First-principles data

PuAgRbBr₆ (space group P3̄1c, No. 163); r2SCAN+U; E_form: -1.44 eV atom⁻¹
SnCrGaO₆ (space group P4₂nm, No. 102); r2SCAN+U; E_form: -1.83 eV atom⁻¹
NpCaKBr₆ (space group P3̄1c, No. 163); r2SCAN+rVV10; E_form: -2.05 eV atom⁻¹
Sn₄Rh₄La₃ (space group I4̄3m, No. 217); r²SCAN; E_form: -0.76 eV atom⁻¹
CuYb₂Ge₄O₁₂ (space group P1̄, No. 2); r2SCAN+U; E_form: -2.25 eV atom⁻¹
La8Bi5Te (space group I-4); r2SCAN+rVV10; E_form: -1.19 eV atom⁻¹
Ni₉NbSb₂ (space group P4/mmm, No. 123); r²SCAN; E_form: -0.14 eV atom⁻¹
C₁₅H₁₁ClO (space group P1̄, No. 2); r2SCAN+rVV10; E_form: -0.06 eV atom⁻¹